Within DD-PBE0 on HSE06 geometries, the complex formed by N-site As and Ga-site Fe in wurtzite gallium(III) nitride in P6$_{3}$mc (charge +1, spin 2, about C3v symmetry, nucleus: Fe with 3 N at 1.91 Å and 1 As at 2.30 Å, part of the defect and with the most spin) (remark: transition-metal guests' couplings missed their lab check; may be spin-contaminated; the orbital term is left out, and may be large) is found to have an isotropic ⁵⁷Fe hyperfine coupling a of -10.2 MHz and an axial ⁵⁷Fe hyperfine coupling b (A∥ = a + 2b) of -3.04 MHz. Y-site Fe in cubic yttria (charge -1, spin 2, on the Y site with 6 O at a mean 2.28 Å, about Ci symmetry, nucleus: Fe with 6 O at 2.22 to 2.31 Å, part of the defect and with the most spin) was studied in r2SCAN on HSE06 geometries (remark: transition-metal guests' couplings missed their lab check; the orbital term is left out, and may be large), where its isotropic ⁵⁷Fe hyperfine coupling a equals -19.8 MHz and its axial ⁵⁷Fe hyperfine coupling b (A∥ = a + 2b) equals -4.86 MHz.